First-principles data

* KPrP4O12 (C2/c): DFT-r2SCAN mean Bader basin volume (K) 21.1 Å³, mean Bader basin volume (Pr) 16.6 Å³, mean Bader basin volume (P) 2.9 Å³, mean Bader basin volume (O) 16.6 Å³
* intermetallic Sr3YPt8 (R3m): DFT-r2SCAN mean Bader basin volume (Sr) 16.4 Å³, mean Bader basin volume (Y) 15.2 Å³, mean Bader basin volume (Pt) 21.3 Å³
* intermetallic Ba3Ag4Bi4 (Immm): r2SCAN+rVV10 mean Bader basin volume (Ba) 28.0 Å³, mean Bader basin volume (Ag) 23.9 Å³, mean Bader basin volume (Bi) 36.7 Å³
* Cs2YUSe4 (P2/m): r2SCAN+rVV10 mean Bader basin volume (Cs) 37.4 Å³, mean Bader basin volume (Y) 15.7 Å³, mean Bader basin volume (U) 22.9 Å³, mean Bader basin volume (Se) 37.7 Å³
* Na3Ca2NbO6 (sodium calcium niobium oxide) (Fddd): DFT-r2SCAN mean Bader basin volume (Na) 8.2 Å³, mean Bader basin volume (Ca) 11.4 Å³, mean Bader basin volume (Nb) 9.1 Å³, mean Bader basin volume (O) 15.9 Å³
* intermetallic Y2MnNiAl4 (Amm2): DFT-r2SCAN mean Bader basin volume (Y) 16.2 Å³, mean Bader basin volume (Mn) 23.3 Å³, mean Bader basin volume (Ni) 25.1 Å³, mean Bader basin volume (Al) 16.7 Å³
* TiNb6In2 (C2/m): DFT-r2SCAN mean Bader basin volume (Ti) 12.3 Å³, mean Bader basin volume (Nb) 18.8 Å³, mean Bader basin volume (In) 21.7 Å³
* La2CoPtO6 (R-3): r2SCAN+U mean Bader basin volume (La) 17.7 Å³, mean Bader basin volume (Co) 8.4 Å³, mean Bader basin volume (Pt) 12.0 Å³, mean Bader basin volume (O) 11.6 Å³